First-principles data

clean, 2×1-reconstructed (001) face of silicon, band of the Si-H stretch of SiH2 bonded to two Si (2 modes per cell) at the reacting site after the step Si2H6(g) → Si2H5* + H* (at the two atoms of one dimer (bare Si and bare Si)), 2.4 nm² supercell; r²SCAN+rVV10 (remark: the product may have lower forms); lowest harmonic frequency in the band: 2174 cm-1; upper end of the band's harmonic frequency range: 2205 cm-1; harmonic IR band position for out-of-plane polarization: 2190 cm-1; ν̃_harm for in-plane polarised light: 2181 cm-1
β-phase Si3N4 (0001) surface with areal densities of 6.0 NH2/nm² and 6.0 NH/nm², band of the rock of NH2 bonded to Si (mixed with the bend of NH bonded to two Si; 7 modes per cell) at the reacting site before the step N-MoF5* + NH3 → N-MoF4(NH2)* + HF (earlier: MoF6 binds at N-H and loses F as HF; one surface proton had also moved), 1.5 nm² supercell; r²SCAN+rVV10 (remark: such values missed their lab check in r2SCAN+rVV10; less sure, as it couples to atoms that were held); lowest harmonic frequency in the band: 799 cm-1; upper end of the band's harmonic frequency range: 888 cm-1; harmonic IR band position for out-of-plane polarization: 874 cm-1; ν̃_harm for in-plane polarised light: 841 cm-1
α-cristobalite SiO2(101) with 4.9 single silanols per nm², band of the umbrella of CH3 bonded to N (4 modes per cell) at the reacting site after the step O-H* + HfCp(NMe2)3 → O-Hf(C5H5)(NMe2)2* + HNMe2, 1.6 nm² cell; r²SCAN+rVV10 (remark: such values missed their lab check in r2SCAN+rVV10; the product may have lower forms); lowest harmonic frequency in the band: 1426 cm-1; upper end of the band's harmonic frequency range: 1459 cm-1
Ge(100)-(2×1), with one H on each dimer atom, band of the rock of CH3 bonded to N (the 2nd highest in wavenumber of 3 such; 3 modes per cell) at the reacting site after the step Ge-H* + Hf(NMe2)4 → Ge-Hf(NMe2)3* + HNMe2, 1.3 nm² cell; r²SCAN+rVV10 (remark: the product may have lower forms); lowest harmonic frequency in the band: 1145 cm-1; upper end of the band's harmonic frequency range: 1150 cm-1
fluorinated β-Ga2O3(010), with 2.9 terminal F and 8.7 bridging F per nm², band of the antisymmetric Ga-F stretch of F bonded to two Ga (mixed with the skeletal bend at Ga bonded to two F and three O; 4 modes per cell), 1.4 nm² supercell; r²SCAN+rVV10 (remark: such values missed their lab check in r2SCAN+rVV10; noisy force constants); lowest harmonic frequency in the band: 542 cm-1; upper end of the band's harmonic frequency range: 552 cm-1
clean Si0.5Ge0.5(001)-2×1, band of the antisymmetric deformation of GeH3 bonded to Si (2 modes per cell) at the reacting site after the step GeH4(g) → GeH3* + H* (at the two atoms of one dimer (bare Si and bare Si)), 2.5 nm² supercell; r²SCAN+rVV10 (remark: the product may have lower forms); lowest harmonic frequency in the band: 874 cm-1; upper end of the band's harmonic frequency range: 879 cm-1
HfO2 (amorphous, F coverage 6.7 nm⁻²), band of the skeletal bend at Hf bonded to five F and O (mixed with the skeletal bend at Hf bonded to two F and four O; 2 modes per cell), 1.2 nm² supercell; r²SCAN+rVV10 (remark: such values missed their lab check in r2SCAN+rVV10; one small patch, and a learned potential made the glass; less sure, as it couples to atoms that were held); lowest harmonic frequency in the band: 499 cm-1; upper end of the band's harmonic frequency range: 503 cm-1
adsorbate-free Ru(0001), band of the antisymmetric Ru-O stretch of O bonded to three Ru (4 modes per cell) at the reacting site after the step O2 → O* + O* (O2 dissociates at its O-O bond), 1.0 nm² supercell; r²SCAN+rVV10 (remark: such values missed their lab check in r2SCAN+rVV10; the product may have lower forms); lowest harmonic frequency in the band: 392 cm-1; upper end of the band's harmonic frequency range: 441 cm-1